{"compound": "Tl6SeI5", "space_group": "Imm2, #44", "system": "far pair", "method": "r2SCAN+rVV10", "theoretical widest gap near the Fermi level [eV]": 1.807, "theoretical gap between filled and empty levels [eV]": 0.000}
{"compound": "CuAg5GaSn", "space_group": "Amm2", "method": "PET-OMat-S (machine-learned potential)", "transverse speed of sound in a polycrystal [km/s]": 1.234, "elastic Debye temperature [K]": 159.8}